Computed values

| Crystal | Space group | Case | Theory | Remark | Result | observed |
|---|---|---|---|---|---|---|
| BiCuSeO | P4/nmm, #129 | under an applied pressure of 2.5 GPa | r²SCAN | without LO-TO splitting | highest-frequency Γ mode without LO–TO splitting 433 cm-1 | - |
| GeSc2Te4 | - | nanosheet | PW91 | doubtful | electron work function 5.00 eV | - |
| zinc tin nitride | Ima2, #46 | - | SCAN | doubtful | density of states N(E) averaged over approximately E_F ± 0.2 eV 0.026 states/eV per atom | - |
| ordered Ta0.75Nb0.25Ru | I4/mmm, #139 | - | MACE-MPA-0 (machine-learned potential) | - | bulk modulus B 212 GPa | - |
| NaSb | F-43m | - | HSE | - | computed band-gap energy 0.00 eV | NaSb (P21/c): band gap = 0.82 eV |
| CuIn5Se8 | P-42m | +1% biaxial strain in the (001) plane | GGA-PBEsol | - | strain energy 0.575 meV/atom; mean in-plane normal stress in the tension-positive convention 0.446 GPa | - |
| RbCuTiN2 | P-4m2, #115 | uniaxial strain ∥ [001]: +1.5% | GGA-PBEsol | doubtful | uniaxial normal stress (compression negative) 1.582 GPa | - |
| CuMn2BiSe4 | Cm | - | GGA-PBEsol | - | enthalpy of formation -0.20 eV per atom | - |